crystal & space group & system & functional & remark & result \\
\hline
α-Al$_{2}$O$_{3}$ & - & Cl$_\text{O}$-Ge$_\text{Al}$, charge 0, atom: Cl with 3 Al at 2.13 to 2.24 Å, 1 Ge at 2.46 Å and 5 O at 2.70 to 2.74 Å, part of the defect & r²SCAN ΔSCF & such values missed their lab check, which had only other elements & Cl 2p core-level binding energy shift relative to substitutional Cl on the O site in charge state +1 -1.03 eV; initial-state term of ΔE$_{B}$(Cl 2p) (reference: Cl on the O site, defect charge +1) -0.81 eV; Cl 2p XPS shift due to final-state effects (referenced to chlorine substituting for oxygen in the +1 charge state) -0.22 eV \\
2H-WSe$_{2}$ & P6$_{3}$/mmc & Cl$_\text{Se}$-N$_\text{Se}$, 2H polytype, at the measured lattice, charge 0, atom: Cl with 3 W at 2.54 to 2.55 Å, 1 N at 2.76 Å and 6 Se at 3.27 to 3.28 Å, part of the defect & r²SCAN ΔSCF & such values missed their lab check, which had only other elements & Cl 2p core-level binding energy shift relative to substitutional Cl on the Se site in charge state +1 -1.07 eV; initial-state term of ΔE$_{B}$(Cl 2p) (reference: Cl on the Se site, defect charge +1) -0.99 eV; Cl 2p XPS shift due to final-state effects (referenced to chlorine substituting for selenium in the +1 charge state) -0.08 eV \\